Calculated properties

We ran MS1 on the Sn₂CaTe₃ (100) surface [Immm] (11.2 Å slab) and found that its conduction band minimum below the vacuum level is 3.72 eV.
We ran mBEEF on the Pd_V defect in D022 vanadium trialuminide [I4/mmm] (sublattice concentration 1/9) and found that its energy of substitution is -0.30 eV.